Simulation summary

A vacancy of O in HfO2 in Pca21 (on the O site with 4 Hf neighbours at a mean 2.18 Å, net spin 1 μB at charge +1 and 0 μB at charge 0, in a metastable form at charge +1) was studied in DD-r2SCAN (remark: such values missed their lab check), where its emission bandwidth at 0 K for electron capture by a center of charge +1 equals 0.48 eV and its photoluminescence linewidth at 0 K for recombination of a valence-band hole with the defect in charge state 0 equals 0.49 eV.